First-principles data

Co<sub>2</sub>Ni<sub>9</sub> (#63) by r2SCAN -> maximum atomic magnetic moment μ<sub>max</sub> 2.03 μB, saturation magnetic polarisation J<sub>s</sub> 1.03 T, absolute spin polarisation at the Fermi level 71 %, energy change from FM to the most stable non-FM ordering 22 meV per magnetic atom
Zr5Te6 (P63/mmc) by r2SCAN+rVV10 (remark: the magnetic order is undecided) -> maximum atomic magnetic moment μ<sub>max</sub> 0.32 μB, saturation magnetic polarisation J<sub>s</sub> 0.06 T, absolute spin polarisation at the Fermi level 45 %, energy change from FM to the most stable non-FM ordering 1 meV per magnetic atom
Mg<sub>4</sub>Ni<sub>3</sub>O<sub>8</sub> (#65) by HSE06 -> maximum atomic magnetic moment μ<sub>max</sub> 1.65 μB, saturation magnetic polarisation J<sub>s</sub> 0.00 T, energy change from FM to the most stable non-FM ordering -89 meV per magnetic atom
Nb<sub>3</sub>Fe<sub>3</sub>Al<sub>2</sub> (#166) by r2SCAN -> maximum atomic magnetic moment μ<sub>max</sub> 2.42 μB, saturation magnetic polarisation J<sub>s</sub> 0.00 T, absolute spin polarisation at the Fermi level 0.00 %, energy change from FM to the most stable non-FM ordering -32 meV per magnetic atom
rhodonite (MnSiO3) (P-1) by r2SCAN+U (remark: the magnetic order is undecided) -> maximum atomic magnetic moment μ<sub>max</sub> 4.26 μB, saturation magnetic polarisation J<sub>s</sub> 0.20 T, energy change from FM to the most stable non-FM ordering -6 meV per magnetic atom
Al7RuWSi15O42(O2)3 (P1) by r2SCAN+rVV10 -> maximum atomic magnetic moment μ<sub>max</sub> 2.73 μB, saturation magnetic polarisation J<sub>s</sub> 0.07 T
Ni<sub>6</sub>PtSb (#225) by r2SCAN -> maximum atomic magnetic moment μ<sub>max</sub> 0.62 μB, saturation magnetic polarisation J<sub>s</sub> 0.44 T, absolute spin polarisation at the Fermi level 49 %, energy change from FM to the most stable non-FM ordering 19.9 meV per magnetic atom
Ge<sub>2</sub>MoN<sub>4</sub> (#74) by r2SCAN -> maximum atomic magnetic moment μ<sub>max</sub> 0.73 μB, saturation magnetic polarisation J<sub>s</sub> 0.00 T, absolute spin polarisation at the Fermi level 0.00 %, energy change from FM to the most stable non-FM ordering -51 meV per magnetic atom
Ni8OSe15 (Cm) by r2SCAN (remark: the magnetic order is undecided) -> maximum atomic magnetic moment μ<sub>max</sub> 1.29 μB, saturation magnetic polarisation J<sub>s</sub> 0.00 T
GdAg12Cd11Ga12AsTe35 (Cm) by r2SCAN+rVV10 (remark: the magnetic order is undecided) -> maximum atomic magnetic moment μ<sub>max</sub> 7.02 μB, saturation magnetic polarisation J<sub>s</sub> 0.04 T, energy change from FM to the most stable non-FM ordering 0.0 meV per magnetic atom
Zr<sub>4</sub>Co<sub>7</sub>Sn<sub>4</sub> (#160) by r2SCAN (remark: the magnetic order is undecided) -> maximum atomic magnetic moment μ<sub>max</sub> 1.33 μB, saturation magnetic polarisation J<sub>s</sub> 0.00 T, absolute spin polarisation at the Fermi level 0.00 %, energy change from FM to the most stable non-FM ordering -4 meV per magnetic atom
MgNiP<sub>2</sub>S<sub>6</sub> (#4) by r2SCAN+rVV10 -> maximum atomic magnetic moment μ<sub>max</sub> 1.43 μB, saturation magnetic polarisation J<sub>s</sub> 0.00 T, energy change from FM to the most stable non-FM ordering -2 meV per magnetic atom
Ga<sub>7</sub>TcSi<sub>8</sub>O<sub>28</sub> (#1) by r2SCAN (remark: the magnetic order is undecided) -> maximum atomic magnetic moment μ<sub>max</sub> 1.09 μB
FeSiN<sub>2</sub> (#9) by r2SCAN -> maximum atomic magnetic moment μ<sub>max</sub> 3.21 μB, saturation magnetic polarisation J<sub>s</sub> 0.00 T, energy change from FM to the most stable non-FM ordering -68 meV per magnetic atom
Mg<sub>9</sub>Ni<sub>6</sub>Ga<sub>4</sub>O<sub>21</sub> (#2) by HSE06 (remark: the magnetic order is undecided) -> maximum atomic magnetic moment μ<sub>max</sub> 1.68 μB, saturation magnetic polarisation J<sub>s</sub> 0.12 T, energy change from FM to the most stable non-FM ordering -21 meV per magnetic atom
ZrNi<sub>4</sub>As<sub>2</sub> (#136) by r2SCAN (remark: the magnetic order is undecided) -> maximum atomic magnetic moment μ<sub>max</sub> 0.13 μB, saturation magnetic polarisation J<sub>s</sub> 0.07 T, absolute spin polarisation at the Fermi level 9 %, energy change from FM to the most stable non-FM ordering 1 meV per magnetic atom
Sr<sub>2</sub>Pb<sub>6</sub>La<sub>4</sub>V<sub>5</sub>S<sub>22</sub> (#2) by r2SCAN+rVV10 -> maximum atomic magnetic moment μ<sub>max</sub> 1.54 μB, saturation magnetic polarisation J<sub>s</sub> 0.00 T, energy change from FM to the most stable non-FM ordering -4 meV per magnetic atom
YMn3O5 (No. 194) by r2SCAN -> maximum atomic magnetic moment μ<sub>max</sub> 3.93 μB, saturation magnetic polarisation J<sub>s</sub> 0.00 T
Cs<sub>2</sub>HfNiAs<sub>2</sub> (#115) by r2SCAN+rVV10 (remark: the magnetic order is undecided) -> maximum atomic magnetic moment μ<sub>max</sub> 0.35 μB, saturation magnetic polarisation J<sub>s</sub> 0.02 T, absolute spin polarisation at the Fermi level 20 %, energy change from FM to the most stable non-FM ordering -2.7 meV per magnetic atom
Ta2WCo2Au2 (I4/mmm) by r2SCAN -> maximum atomic magnetic moment μ<sub>max</sub> 1.59 μB, saturation magnetic polarisation J<sub>s</sub> 0.00 T, absolute spin polarisation at the Fermi level 0.00 %, energy change from FM to the most stable non-FM ordering -34 meV per magnetic atom
Sr5GdCuMg5O12 (P21/m) by r2SCAN (remark: the magnetic order is undecided) -> maximum atomic magnetic moment μ<sub>max</sub> 6.87 μB, saturation magnetic polarisation J<sub>s</sub> 0.26 T, energy change from FM to the most stable non-FM ordering 0.0 meV per magnetic atom
CrTiN<sub>2</sub> (#141) by revTPSS -> maximum atomic magnetic moment μ<sub>max</sub> 2.02 μB, saturation magnetic polarisation J<sub>s</sub> 0.68 T, absolute spin polarisation at the Fermi level 40 %, energy change from FM to the most stable non-FM ordering 34 meV per magnetic atom
Zr<sub>5</sub>AgIn<sub>2</sub> (#140) by r2SCAN -> maximum atomic magnetic moment μ<sub>max</sub> 0.52 μB, saturation magnetic polarisation J<sub>s</sub> 0.23 T, absolute spin polarisation at the Fermi level 23 %, energy change from FM to the most stable non-FM ordering 5 meV per magnetic atom
CuS<sub>4</sub>O<sub>13</sub> (#14) by r2SCAN+U+rVV10 (remark: the magnetic order is undecided) -> maximum atomic magnetic moment μ<sub>max</sub> 0.79 μB, saturation magnetic polarisation J<sub>s</sub> 0.05 T, energy change from FM to the most stable non-FM ordering 0.0 meV per magnetic atom
NaLiLa<sub>4</sub>Co<sub>2</sub>O<sub>12</sub> (#14) by r2SCAN -> maximum atomic magnetic moment μ<sub>max</sub> 1.40 μB, saturation magnetic polarisation J<sub>s</sub> 0.20 T, energy change from FM to the most stable non-FM ordering 5 meV per magnetic atom
LaCo<sub>7</sub>Hg<sub>2</sub> (#160) by r2SCAN -> maximum atomic magnetic moment μ<sub>max</sub> 2.02 μB, saturation magnetic polarisation J<sub>s</sub> 0.94 T, absolute spin polarisation at the Fermi level 39 %, energy change from FM to the most stable non-FM ordering 15 meV per magnetic atom
karelianite (V<sub>2</sub>O<sub>3</sub>) by SCAN (remark: the magnetic order is undecided) -> maximum atomic magnetic moment μ<sub>max</sub> 1.40 μB, saturation magnetic polarisation J<sub>s</sub> 0.00 T [experiment: ordered moment 1.2 μB (for V)]
Zr<sub>4</sub>Co<sub>7</sub>Si<sub>6</sub> (#229) by r2SCAN -> maximum atomic magnetic moment μ<sub>max</sub> 0.37 μB, saturation magnetic polarisation J<sub>s</sub> 0.04 T, absolute spin polarisation at the Fermi level 63 %, energy change from FM to the most stable non-FM ordering 10 meV per magnetic atom
Ba<sub>16</sub>LaCu<sub>7</sub>NpTe<sub>7</sub>O<sub>48</sub> (#65) by r2SCAN -> maximum atomic magnetic moment μ<sub>max</sub> 0.94 μB, saturation magnetic polarisation J<sub>s</sub> 0.00 T, absolute spin polarisation at the Fermi level 0.00 %, energy change from FM to the most stable non-FM ordering -10 meV per magnetic atom
WNiB<sub>2</sub> (#63) by r2SCAN (remark: the magnetic order is undecided) -> maximum atomic magnetic moment μ<sub>max</sub> 0.19 μB, saturation magnetic polarisation J<sub>s</sub> 0.00 T, absolute spin polarisation at the Fermi level 0.00 %, energy change from FM to the most stable non-FM ordering -1 meV per magnetic atom
Cs<sub>2</sub>VSe<sub>3</sub> (#12) by r2SCAN+rVV10 -> maximum atomic magnetic moment μ<sub>max</sub> 0.48 μB, saturation magnetic polarisation J<sub>s</sub> 0.00 T, energy change from FM to the most stable non-FM ordering -88 meV per magnetic atom
V3O (C2/m) by r2SCAN -> maximum atomic magnetic moment μ<sub>max</sub> 0.74 μB, saturation magnetic polarisation J<sub>s</sub> 0.00 T, absolute spin polarisation at the Fermi level 0.00 %, energy change from FM to the most stable non-FM ordering -5 meV per magnetic atom